Computed values

triclinic I4BrCl (No. 1) by r2SCAN (remark: doubtful) => electron effective mass 1.77 electron masses
monoclinic InGaSe3 (No. 9) by MGGAC => electron effective mass 0.22 electron masses
rhombohedral In3GaAlP5 (No. 160) by r²SCAN+rVV10 => electron effective mass 0.13 electron masses
tetragonal Ca5Au2O8 (No. 139) by SG4 => electron effective mass 0.54 electron masses
RbAgCaH4 (I4mm) by rev-vdW-DF2 => electron effective mass 1.07 electron masses
NaMg2InSe2S2 (Fmm2) by PBEsol => electron effective mass 0.23 electron masses
rhombohedral CsBiS2 (No. 166) by PBEsol => electron effective mass 0.23 electron masses
monoclinic Li2MgGeS2Se2 (No. 5) by PBEsol (remark: doubtful) => electron effective mass 0.29 electron masses
TeSe3O8 (Ama2) by rVV10 => electron effective mass 0.67 electron masses
Bi3SbO2Se4 (Cm) by PBEsol => electron effective mass 0.30 electron masses
monoclinic MgPb2SnTe3S (No. 6) by optB86b-vdW => electron effective mass 0.15 electron masses
triclinic MgCdZn4Se4STe (No. 1) by r2SCAN => electron effective mass 0.15 electron masses
monoclinic NaTl4Br3I2 (No. 12) by r2SCAN => electron effective mass 0.51 electron masses
tetragonal KLiCdS2 (No. 119) by TASK => electron effective mass 0.39 electron masses
K3NaC4N4 (Fmm2) by PBEsol (remark: doubtful) => electron effective mass 1.63 electron masses
tetragonal Rb2MgSnSe4 (No. 82) by PBEsol => electron effective mass 0.30 electron masses
RbTlS2 (P-6m2) by r2SCAN => electron effective mass 0.34 electron masses
monoclinic ZnHgSSe (No. 9) by LDA => electron effective mass 0.04 electron masses
tetragonal Li2BaSnO4 (No. 121) by r2SCAN => electron effective mass 0.47 electron masses
tetragonal CuZn2BS4 (No. 82) by PBEsol => electron effective mass 0.23 electron masses
orthorhombic Al4PAs3 (No. 25) by r²SCAN+D3(BJ) => electron effective mass 0.30 electron masses
MgCdHgSe3 (Imm2) by rMGGAC => electron effective mass 0.17 electron masses
orthorhombic AuAlSe2 (No. 49) by r²SCAN+D3(BJ) => electron effective mass 0.46 electron masses
cubic Cs2RbRhCl6 (No. 225) by r2SCAN => electron effective mass 0.92 electron masses
triclinic CsSnAlF6 (No. 1) by PBEsol => electron effective mass 0.97 electron masses
tetragonal Ca3ZnN2O (No. 123) by vdW-DF2 => electron effective mass 1.10 electron masses
rhombohedral Sr3Be3SbAs2H3 (No. 146) by r²SCAN-L => electron effective mass 0.54 electron masses
PbGeTeO6 (P312) by PBEsol => electron effective mass 0.41 electron masses
orthorhombic K2InLiTeSe (No. 24) by BEEF-vdW => electron effective mass 0.33 electron masses
rhombohedral CsBrCl2 (No. 166) by PBEsol => electron effective mass 0.88 electron masses
trigonal SrCdS2O8 (No. 164) by LMBJ => electron effective mass 0.83 electron masses
orthorhombic ScVO4 (No. 63) by PBEsol => electron effective mass 1.07 electron masses